Simulation summary

Task: estimate the r²SCAN result for orthorhombic Zr2LaKO6 (Pmm2) (remark: doubtful).
Answer: hole mass (harmonic mean over directions) 2.086 m_e

Task: estimate the PET-MAD-S 1.6 (machine-learned potential) result for InY6Li (P-6m2) (on the lattice of CaY6Li).
Answer: shear modulus (Hill average) 15.74 GPa, Young's modulus (Hill average) 39.78 GPa, elastic constant C11 53.69 GPa, elastic constant C12 18.97 GPa, elastic constant C13 13.07 GPa and elastic constant C33 54.79 GPa

Q: What does GLLB-SC give for a two-dimensional structure of cadmium dibromide (CdBr2) (lattice fixed to that of CdCl2)?
A: The hole mass (harmonic mean over directions) is 0.777 m_e.

Task: estimate the GGA-PBE result for ZnPb (Pm-3m).
Answer: elastic constant C44 3.27 GPa, Poisson's ratio (Hill average) 0.459, longitudinal speed of sound in a polycrystal 2.270 km/s, transverse speed of sound in a polycrystal 0.624 km/s and elastic Debye temperature 72.90 K

Q: What does vdW-DF-cx give for monoclinic Zn5MgO6 (Cm) ((001) plane strained biaxially by +2.4%, remaining dimensions unchanged)?
A: The electron effective mass is 0.18 electron masses.

Task: estimate the PET-MAD-S 1.6 (machine-learned potential) result for a two-dimensional structure of WSSe (-0.8% equibiaxial in-plane strain).
Answer: energy relative to the unstrained cell 2.026 meV/atom and mean in-plane stress, positive in tension -1.334 N/m

Q: What does r²SCAN give for PtPdSi (F-43m)?
A: The volume is 15.4 Å³ per atom.

Q: What does HSE06@PBE give for a two-dimensional structure of GeSb2Se2Te2 (+0.75% equibiaxial in-plane strain) (remark: doubtful: the step to a band edge, which was taken from another method's bands, may not hold here)?
A: The calculated band gap is 0.94 eV.

Task: estimate the LDA result for PtPdSe2S2 (P21) (+3% uniaxial strain along [100], other dimensions held) (remark: doubtful: it relaxed to a cell whose proportions differ from the given one's by over 8%).
Answer: energy relative to the unstrained cell 9.788 meV/atom and uniaxial stress, positive in tension 5.295 GPa

Q: What does LDA give for trigonal ordered Hg0.5Zn0.5S (P3m1) ((0001) in-plane biaxial strain of -3.6%) (remark: without LO-TO splitting)?
A: The highest zone-center phonon is 360 cm⁻¹.

Task: estimate the GGA-PBEsol result for a two-dimensional structure of ReSTe (remark: doubtful).
Answer: work function 4.65 eV

Task: estimate the PBE+D3(BJ) result for tetragonal PbRbBr2I (P4/mmm).
Answer: lowest optical phonon at the zone centre (negative if imaginary) -35.34 cm⁻¹